According to RPBE, a near-interface Ge dangling bond with three Ge back-bonds at GeO2/Ge(001) (1.5 Å into the Ge from interface 2, total charge 0, reaction: Ge• + HF → Ge-F + H) (remark: one path at one site in one model; the released atom ends up bonded, not free; the reactants have a lower arrangement; not checked against measurements) has an energy change of the reaction (products minus reactants) of 0.83 eV.
According to HISS, regular aluminum-oxygen bond near the interface of amorphous HfO2 on amorphous Al2O3 (0.3 Å into the amorphous Al2O3 from interface 2, total charge 0, reaction: among the atoms of Al-O + H2, a step that breaks H-H and forms Hf-H, Hf-H and O-H) (remark: one path at one site in one model; not checked against measurements) has an energy change of the reaction (products minus reactants) of 0.82 eV.
According to r2SCAN+rVV10, an O vacancy near the interface of orthorhombic Hf0.5Zr0.5O2(100) on amorphous SiO2 (0.6 Å into the amorphous SiO2 from interface 1, total charge 0, reaction: among the atoms of the O vacancy + H2, a step that breaks Zr-H, Hf-H and Si-H and forms Zr-H, Hf-H and Si-H) (remark: one path at one site in one model; not checked against measurements) has an energy change of the reaction (products minus reactants) of 0.00 eV.
According to HISS, a Si dangling bond backed by two C and one N near the nitrided SiO2/4H-SiC(11-20) interface (0.6 Å into the 4H-SiC from interface 1, total charge 0, reaction: Si• + HCl → Si-Cl + H) (remark: one path at one site in one model; the start is hardly a minimum; the reactants have a lower arrangement; the products have a lower arrangement; not checked against measurements) has an energy change of the reaction (products minus reactants) of -0.39 eV.
At the HSE06 hybrid DFT level, V_O near the a-SiO2/a-InGaZnO4 interface, model 2 (0.4 Å into the amorphous SiO2 from interface 1, total charge +1, reaction: H in the O vacancy → the vacancy + H on a nearby anion) (remark: one path at one site in one model; an end point may not be fully relaxed; may include a change elsewhere in the stack; the products have a lower arrangement; not checked against measurements) shows an energy change of the reaction (products minus reactants) of 2.19 eV.
According to RPBE, a regular In-O bond near the interface of amorphous HfO2 on amorphous In3GaZn2O8 (2.3 Å into the amorphous In3GaZn2O8 from interface 1, total charge 0, reaction: among the atoms of In-O + HF, a step that breaks O-H and forms O-H) (remark: one path at one site in one model; not checked against measurements) has an energy change of the reaction (products minus reactants) of 0.34 eV.
At the RPBE level, regular indium-oxygen bond near the interface of amorphous Al2O3 on amorphous In3GaZn2O8 (3.3 Å into the amorphous In3GaZn2O8 from interface 2, total charge 0, reaction: among the atoms of In-O + HF, a step that breaks Zn-O and O-H and forms Zn-O, Zn-O and O-H) (remark: one path at one site in one model; not checked against measurements) shows an energy change of the reaction (products minus reactants) of -0.17 eV.
According to HSE06 hybrid DFT, an O vacancy near the interface of amorphous HfO2 on amorphous InGaZn4O7 (0.9 Å into the amorphous InGaZn4O7 from interface 2, total charge 0, reaction: the O vacancy + H2 → 2 H on its cations) (remark: one path at one site in one model; an end point may not be fully relaxed; not checked against measurements) has an energy change of the reaction (products minus reactants) of -0.41 eV.
According to HISS, an N dangling bond (backed by three Ga) near the interface of SiO2 on the polar faces of GaN (1.0 Å into the GaN from interface 2, the N face, (000-1), of GaN against SiO2, total charge 0, reaction: among the atoms of N-H + H′2, a step that breaks H-H and forms N-H and Si-H) (remark: one path at one site in one model; not checked against measurements) has an energy change of the reaction (products minus reactants) of -0.04 eV.
At the HSE06 hybrid DFT level, a Si dangling bond (backed by two Si and one Ge, a model of the Pb1 centre) near the interface of SiO2 on biaxially strained Si0.75Ge0.25(001) (in-plane lattice constant of Si) (1.0 Å into the Si0.75Ge0.25 from interface 1, total charge 0, reaction: Si• + HF → Si-F + H) (remark: one path at one site in one model; an end point may not be fully relaxed; the path dips below its start; not checked against measurements) shows an energy change of the reaction (products minus reactants) of 0.67 eV.
At the HSE06 hybrid DFT level, vacant O site near the boundary between non-crystalline Al2O3 and non-crystalline InGaZn4O7 (0.4 Å into the amorphous Al2O3 from interface 2, total charge +2, reaction: H in the O vacancy + H on a nearby anion → the vacancy + H2) (remark: one path at one site in one model; not checked against measurements) shows an energy change of the reaction (products minus reactants) of 0.76 eV.
According to LC-ωPBE, a threefold-coordinated Si with two O and one Si neighbours and an unpaired dangling bond, near the SiO2/Si(110) interface (1.4 Å into the amorphous SiO2 from interface 1, total charge 0, reaction: Si• + H2O → Si-OH + H) (remark: one path at one site in one model; the released atom ends up bonded, not free; an end point may not be fully relaxed; the path dips below its start; not checked against measurements) has an energy change of the reaction (products minus reactants) of -0.50 eV.
According to r2SCAN meta-GGA, vacant O site near the boundary between non-crystalline HfO2 and non-crystalline InGa3Zn2O8 (0.2 Å into the amorphous HfO2 from interface 1, total charge +2, reaction: H in the O vacancy + H on a nearby anion → the vacancy + H2) (remark: one path at one site in one model; the reactants have a lower arrangement; the products have a lower arrangement; not checked against measurements) has an energy change of the reaction (products minus reactants) of -0.13 eV.
At the HSE06 hybrid DFT level, a regular Al-O bond near the interface of Al2O3 on GaN(0001) (1.6 Å into the amorphous Al2O3 from interface 1, the Ga face, (0001), of GaN against Al2O3, total charge 0, reaction: Al-O + H2O → Al-OH + H-O) (remark: one path at one site in one model; the bonds that change differ from those named; not checked against measurements) shows an energy change of the reaction (products minus reactants) of 0.51 eV.
At the HISS level, a Ga DB (As_2O back-bonded) near Al2O3/GaAs(001) with Ga termination (0.8 Å into the GaAs from interface 1, the upper cation-terminated (001) face of GaAs against Al2O3, total charge 0, reaction: Ga-H + H′2 → Ga-H′ + HH′) (remark: one path at one site in one model; the start was held apart, and is no minimum; not checked against measurements) shows an energy change of the reaction (products minus reactants) of -1.03 eV.
According to HISS, V_O near the interface of m-ZrO2 (001) over amorphous SiO2 (0.2 Å into the monoclinic ZrO2 from interface 1, total charge +1, reaction: H in the O vacancy → the vacancy + H on a nearby anion) (remark: one path at one site in one model; not checked against measurements) has an energy change of the reaction (products minus reactants) of 1.95 eV.
At the r2SCAN meta-GGA level, an O vacancy near the interface of orthorhombic HfO2(100) on amorphous SiO2 (0.7 Å into the orthorhombic HfO2 from interface 1, total charge 0, reaction: among the atoms of the O vacancy + H2, a step that breaks O-Si and forms Hf-O and Hf-H) (remark: one path at one site in one model; the start was held apart, and is no minimum; not checked against measurements) shows an energy change of the reaction (products minus reactants) of -1.21 eV.
At the r2SCAN+rVV10 level, a threefold-coordinated N with a dangling bond (bonded to three Ga) near the Al2O3/Al0.25Ga0.75N(0001) interface (1.0 Å into the Al0.25Ga0.75N from interface 2, the N face, (000-1), of Al0.25Ga0.75N against Al2O3, total charge 0, reaction: N• + H2 → N-H + H) (remark: one path at one site in one model; the start was held apart, and is no minimum; not checked against measurements) shows an energy change of the reaction (products minus reactants) of -0.53 eV.
According to HISS, a Ge dangling bond (backed by three Ge) near the interface of Al2O3 on Ge(001) (0.7 Å into the Ge from interface 1, the upper (001) face of Ge against Al2O3, total charge +1, reaction: among the atoms of Ge-H + H in a bond of the channel, a step that breaks Ge-Ge, Ge-H, Ge-O and Ge-H and forms Ge-Ge, Ge-O and O-H) (remark: one path at one site in one model; an end point may not be fully relaxed; the start is hardly a minimum; the path dips below its end; not checked against measurements) has an energy change of the reaction (products minus reactants) of -1.90 eV.
At the r2SCAN+rVV10 level, near-interface V_S, amorphous HfO2 on 1L MoS2 (1.5 Å into the monolayer MoS2 from interface 1, total charge 0, reaction: the S vacancy + H2 → 2 H on its cations) (remark: one path at one site in one model; not checked against measurements) shows an energy change of the reaction (products minus reactants) of -0.43 eV.
At the r2SCAN+rVV10 level, an Si2=N• dangling bond near the Si3N4/polar Al0.25Ga0.75N interfaces (3.3 Å into the amorphous Si3N4 from interface 2, the N face, (000-1), of Al0.25Ga0.75N against Si3N4, total charge 0, reaction: N• + H2 → N-H + H) (remark: one path at one site in one model; the released atom ends up bonded, not free; the reactants have a lower arrangement; not checked against measurements) shows an energy change of the reaction (products minus reactants) of -1.30 eV.
According to HSE06 hybrid DFT, an As• defect bonded to one each of Al, Ga and In near the Al2O3/In0.5Ga0.5As(001) (As-terminated) interface (1.1 Å into the In0.5Ga0.5As from interface 1, the upper As-terminated (001) face of In0.5Ga0.5As against Al2O3, total charge 0, reaction: among the atoms of As• + HF, a step that breaks F-H and forms As-H) (remark: one path at one site in one model; not checked against measurements) has an energy change of the reaction (products minus reactants) of -0.68 eV.
According to HISS, a regular Si-O bond near the interface of HfO2/SiO2 on Si(001) (1.7 Å into the amorphous SiO2 from interface 1, the upper (001) face of Si against SiO2, total charge 0, reaction: among the atoms of Si-O + H2O, a step that breaks Hf-O and O-H and forms O-H and Si-O) (remark: one path at one site in one model; an end point may not be fully relaxed; not checked against measurements) has an energy change of the reaction (products minus reactants) of 2.53 eV.
According to LC-ωPBE, an Si2=N• dangling bond near the Si3N4/polar GaN interfaces (5.5 Å into the amorphous Si3N4 from interface 1, the Ga face, (0001), of GaN against Si3N4, total charge 0, reaction: N• + H2 → N-H + H) (remark: one path at one site in one model; an end point may not be fully relaxed; the path dips below its end; not checked against measurements) has an energy change of the reaction (products minus reactants) of -1.15 eV.
At the HSE06 hybrid DFT level, regular gallium-oxygen bond near the interface of amorphous Al2O3 on amorphous InGa3Zn2O8 (1.3 Å into the amorphous Al2O3 from interface 1, total charge 0, reaction: among the atoms of Ga-O + H2, a step that breaks H-H and forms O-H and Al-H) (remark: one path at one site in one model; not checked against measurements) shows an energy change of the reaction (products minus reactants) of 0.90 eV.
According to r2SCAN+rVV10, •Si≡(Ge,O,Si) dangling bond near the interface of the HfO2/SiO2/Si0.75Ge0.25(001) stack with the Si0.75Ge0.25 strained to Si (0.6 Å into the Si0.75Ge0.25 from interface 1, the upper (001) face of Si0.75Ge0.25 against SiO2, total charge 0, reaction: Si-F + H2O → Si-OH + HF) (remark: one path at one site in one model; not checked against measurements) has an energy change of the reaction (products minus reactants) of 1.86 eV.
At the HISS level, vacant O site near the boundary between non-crystalline HfO2 and non-crystalline In2O3 (6.5 Å into the amorphous In2O3 from interface 1, total charge +2, reaction: H in the O vacancy + H on a nearby anion → the vacancy + H2) (remark: one path at one site in one model; may include a change elsewhere in the stack; the reactants have a lower arrangement; the products have a lower arrangement; not checked against measurements) shows an energy change of the reaction (products minus reactants) of 0.44 eV.
At the r2SCAN meta-GGA level, trivalent Si center back-bonded to two Si atoms and one O atom near the Si(001)/Al2O3 interface (0.6 Å into the Si from interface 1, the upper (001) face of Si against Al2O3, total charge 0, reaction: Si• + H2O → Si-OH + H) (remark: one path at one site in one model; the released atom ends up bonded, not free; an end point may not be fully relaxed; the path dips below its start; not checked against measurements) shows an energy change of the reaction (products minus reactants) of -0.51 eV.